compound & symmetry & system & theory & result \\
\hline
tetragonal La6AgGa(100) surface & #139 & 5.3 Å thick layer & r2SCAN & mean nearest-neighbour (NN) spacing 3.223 angstrom; geometric slab thickness excluding atomic radii 3.143 angstrom; shortest interatomic contact 3.133 angstrom \\
tetragonal CuIn5(100) surface & #140 & 10.4 Å thick layer & r2SCAN & mean nearest-neighbour (NN) spacing 2.829 angstrom; geometric slab thickness excluding atomic radii 9.332 angstrom; shortest interatomic contact 2.755 angstrom \\
cubic NbMnRuIr(110) surface & #216 & 4.4 Å thick layer & PBEsol & mean nearest-neighbour (NN) spacing 2.510 angstrom; geometric slab thickness excluding atomic radii 2.383 angstrom; shortest interatomic contact 2.423 angstrom \\
monoclinic Pd4Au2Cu5(100) surface & #12 & 12.8 Å thick layer & r2SCAN & mean nearest-neighbour (NN) spacing 2.588 angstrom; geometric slab thickness excluding atomic radii 11.81 angstrom; shortest interatomic contact 2.444 angstrom \\
SrGaN & P4/nmm & (100) surface, 9.4 Å film & r2SCAN & mean nearest-neighbour (NN) spacing 2.067 angstrom; geometric slab thickness excluding atomic radii 7.627 angstrom; shortest interatomic contact 1.795 angstrom \\
hexagonal CsZnAs(11-20) surface & #187 & 6.3 Å thick layer & HSE06 & mean nearest-neighbour (NN) spacing 2.758 angstrom; geometric slab thickness excluding atomic radii 5.326 angstrom; shortest interatomic contact 2.312 angstrom \\
PdF4 (palladium tetrafluoride) & - & slab model of the (100) surface, ~12 Å thick, outermost F replaced by Br & PBEsol & mean nearest-neighbour (NN) spacing 1.928 angstrom; z_max − z_min of the atomic positions 11.64 angstrom; substituent–host NN distance in the slab 2.316 angstrom \\
tetragonal CaMg4Ag2(001) surface & #136 & 11.3 Å thick layer & r2SCAN & mean nearest-neighbour (NN) spacing 2.846 angstrom; geometric slab thickness excluding atomic radii 9.114 angstrom; shortest interatomic contact 2.758 angstrom \\
tetragonal Ga5PAs4(100) surface & #119 & 7.9 Å thick layer & HSE06 & mean nearest-neighbour (NN) spacing 2.411 angstrom; geometric slab thickness excluding atomic radii 6.614 angstrom; shortest interatomic contact 2.334 angstrom \\
tetragonal ZrCoGe(100) surface & #129 & 9.5 Å thick layer & r2SCAN & mean nearest-neighbour (NN) spacing 2.444 angstrom; geometric slab thickness excluding atomic radii 7.975 angstrom; shortest interatomic contact 2.310 angstrom \\
cubic Nb4GeSe8(001) surface & #216 & 10.4 Å thick layer & r2SCAN & mean nearest-neighbour (NN) spacing 2.473 angstrom; geometric slab thickness excluding atomic radii 8.302 angstrom; shortest interatomic contact 2.431 angstrom \\
Rb2NaRhBr6 & - & slab model of the (10-10) surface, slab thickness of about 13 Å, indexed in the ordered cell, Rb atoms nearest the surface replaced with K & PBEsol & mean nearest-neighbour (NN) spacing 2.696 angstrom; z_max − z_min of the atomic positions 10.44 angstrom; substituent–host NN distance in the slab 3.233 angstrom \\